Simulation summary

PET-OMAD-S (machine-learned potential) predicts that trigonal Sc2InGaN4 (P3m1) has an enthalpy of formation of -1.00 eV atom⁻¹.
DFT (PBE) gives Rb2Sr2Cl3I3 (Pmmm) an enthalpy of formation of -1.98 eV atom⁻¹.
TPSS predicts that hexagonal ReSTe (P-6m2) (remark: doubtful: it includes the strain energy of another functional's geometry) has an enthalpy of formation of 0.04 eV atom⁻¹.
PET-MAD-S 1.6 (machine-learned potential) gives AgAlS2 (Pm) an enthalpy of formation of -0.41 eV atom⁻¹.
revPBE+D3(BJ) predicts that tetragonal ZnLu2O4 (I4/mmm) (remark: doubtful: it includes the strain energy of another functional's geometry) has an enthalpy of formation of -2.53 eV atom⁻¹.
PBE+D3(BJ) predicts that monoclinic Sb2As2Se3Te3 (Pm) has an enthalpy of formation of -0.08 eV atom⁻¹.
DFT (PBE) predicts that orthorhombic Pb5S3Se2 (Imm2) has an enthalpy of formation of -0.55 eV atom⁻¹.
DFT (r2SCAN) predicts that cubic Al2SbAs (F-43m) (remark: doubtful: it includes the strain energy of another functional's geometry) has an enthalpy of formation of -0.41 eV atom⁻¹.
DFT-LDA gives orthorhombic HfWO5 (Pmn21) an enthalpy of formation of -2.99 eV atom⁻¹.
DFT (PBE) gives trigonal CoNiCu (P3m1) an enthalpy of formation of 0.06 eV atom⁻¹.
PBE+U gives KFe2O3 (C2/m) an enthalpy of formation of -1.57 eV atom⁻¹.
DFT (PBEsol) gives cubic Cr4GaSe8 (F-43m) an enthalpy of formation of -0.52 eV atom⁻¹.
DFT (PBEsol) gives orthorhombic Cs2LiSbBr6 (Amm2) (remark: doubtful: it includes the strain energy of another functional's geometry) an enthalpy of formation of -1.62 eV atom⁻¹.
SCAN gives trigonal Pb3C2Ge (P3m1) (remark: doubtful: it includes the strain energy of another functional's geometry) an enthalpy of formation of 1.22 eV atom⁻¹.
MACE-MPA-0 (machine-learned potential) gives tetragonal Fe2Co2PdNi (P4/mmm) an enthalpy of formation of 0.04 eV atom⁻¹.
DFT (PBEsol) gives Cu4SeTe3 (P-6m2) an enthalpy of formation of -0.02 eV atom⁻¹.
r2SCAN+rVV10 predicts that tetragonal Ba2ZrRuO6 (P4/mmm) (remark: doubtful: it includes the strain energy of another functional's geometry) has an enthalpy of formation of -2.92 eV atom⁻¹.
DFT (r2SCAN) predicts that ZnCdC2O6 (R-3) has an enthalpy of formation of -1.56 eV atom⁻¹.
DFT (PBE) gives B2 MnHg (remark: not the ground state) an enthalpy of formation of 0.33 eV atom⁻¹. Experimentally, MnHg (Pm-3m) has a formation enthalpy of -1 kcal/mol, or -0.0217 eV/atom.
TPSS gives orthorhombic NbIrCoNi (Pmmm) an enthalpy of formation of -0.33 eV atom⁻¹.
rVV10 predicts that hexagonal Na3Sb (P63/mmc) (remark: doubtful: it includes the strain energy of another functional's geometry) has an enthalpy of formation of -0.46 eV atom⁻¹. Measurements on Na3Sb (P63/mmc) find a formation enthalpy of -227 kJ/mol (hexagonal, 298 K).
MACE-MPA-0 (machine-learned potential) gives trigonal Ag2Pd7Sn3 (P3m1) an enthalpy of formation of -0.38 eV atom⁻¹.
DFT (PBEsol) predicts that trigonal Cd2SSe (P3m1) (17% unlike-species pairs, P3m1 ordering) has an enthalpy of formation of -0.60 eV atom⁻¹.
PET-MAD-S 1.6 (machine-learned potential) predicts that orthorhombic Y2PF3 (Cmmm) has an enthalpy of formation of -3.22 eV atom⁻¹.
PBE+U predicts that V3Fe8CdO16 (Pmm2) has an enthalpy of formation of -1.82 eV atom⁻¹.
DFT (PBEsol) gives tetragonal W2N (I41/amd) an enthalpy of formation of -0.22 eV atom⁻¹. When W2N (face-centred cubic, Fm-3m) is measured, the formation enthalpy is -17.2 kcal/mol.
DFT (PBE) predicts that trigonal CuRu3Al2 (P-3m1) has an enthalpy of formation of -0.27 eV atom⁻¹.
DFT (PBEsol) predicts that orthorhombic TiP2S6 (Fdd2) has an enthalpy of formation of -0.61 eV atom⁻¹.
DFT (r2SCAN) predicts that TiAlRu2 (P4/mmm) (remark: doubtful: it includes the strain energy of another functional's geometry) has an enthalpy of formation of -0.82 eV atom⁻¹.
MS2 gives c-HfO2 an enthalpy of formation of -3.65 eV atom⁻¹. When HfO2 (phase not stated) is measured, the formation enthalpy is -271 kcal/mol (298 K).
DFT (PBEsol) predicts that tetragonal Co2NiPtGe2Si2 (I4mm) has an enthalpy of formation of -0.36 eV atom⁻¹.
DFT (r2SCAN) predicts that monoclinic YScAl2N4 (Cm) has an enthalpy of formation of -1.57 eV atom⁻¹.